Simulation summary

Formula & Space group & System & Functional & Remark & Result \\
\hline
L12 PtFe3 & Pm-3m, no. 221 & - & PBEsol & - & energy of formation -0.03 eV per atom \\
tetragonal scandium zirconium nitride ScZr4N4 & I4/m, no. 87 & Y incorporated on the Sc sublattice, substitution level 1/4 & MS-B86bl & doubtful: it includes the strain energy of another functional's geometry & substitution energy 0.47 eV \\
monoclinic Pb7S3Se3Te & Cm, no. 8 & Na incorporated on the Pb sublattice (site 2 of 7), substitution level 1/21 & PBEsol & - & calculated widest gap near the Fermi level 0.389 eV; calculated gap between filled and empty levels 0.000 eV \\
orthorhombic Ag-Cu-In compound Ag3CuIn & Pnma, no. 62 & - & PET-OMAD-S (machine-learned potential) & - & shear modulus (Hill average) 20.01 GPa; Young's modulus (Hill average) 56.35 GPa; Poisson's ratio (Hill average) 0.408; longitudinal speed of sound in a polycrystal 3.575 km/s; transverse speed of sound in a polycrystal 1.407 km/s; elastic Debye temperature 186.5 K \\
monoclinic SnSiGe4C2 & Pm, no. 6 & - & GFN1-xTB (tight binding) & doubtful: the cell and its end members may not have kept one structure & energy of mixing from SnSi5C2 and SnGe5C2 in the Pmm2 structure -83.17 meV/atom \\
rhombohedral Hf-V-Pt compound Hf2V3Pt & R-3m, no. 166 & neutral antisite Pt on the Hf sublattice, 24-atom cell, chemical potentials of the pure elements & rev-vdW-DF2 & doubtful: it includes the strain energy of another functional's geometry & defect formation energy 0.39 eV \\
ScPd14Zn & P4/mmm & Au substituting for Pd (site 2 of 5), 7.14% Au & LDA & - & density of states within about 0.4 eV of the Fermi level 1.008 states/eV per atom \\
Pd4Au3In2 & C2/m & neutral Au vacancy (next to 3 Au, 3 In and 6 Pd), 36-atom cell, from the pure elements & HSE06 & doubtful: it includes the strain energy of another functional's geometry & defect formation energy 0.95 eV \\
tetragonal rubidium osmium oxide Rb2OsO4 (101) & I-42m, no. 121 & t_film = 5.1 Å & sX-LDA & - & calculated band gap 2.10 eV \\
tetragonal Pu-Pd-In compound Pu2Pd2In (100) & P4/mbm, no. 127 & t_film = 7.4 Å & r2SCAN & not the ground state; doubtful: it includes the strain energy of another functional's geometry & surface energy 1.18 J/m² \\
CaIrGa3 & I4mm & (100) surface, 6.3 Å film & PBEsol & doubtful: the cell's symmetry or starting geometry may have kept it from a lower structure & surface energy 1.11 J/m² \\
Ca2PbBr6 & C2/m & sheet, 2 layers & HSE06+D3 & - & calculated band gap 4.45 eV \\
tetragonal titanium platinum oxide TiPtO4 & I4_1md, no. 109 & - & BEEF-vdW & - & mean electron mass 0.99 electron masses \\
monoclinic hafnium zirconium sulfide HfZr3S6 (010) & C2/m, no. 12 & t_film = 16.0 Å & PBEsol & - & surface energy 0.76 J/m² \\
tetragonal Ta-Fe-Zn compound Ta4FeZn (101) & P4/mcc, no. 124 & t_film = 3.9 Å & PBEsol & - & calculated band gap 0.00 eV \\
CoRhCu2Al4 & Cmm2 & - & TM & doubtful: it includes the strain energy of another functional's geometry & energy of mixing from RhCuAl2 and CoCuAl2 in the Cmme structure 9.876 meV/atom \\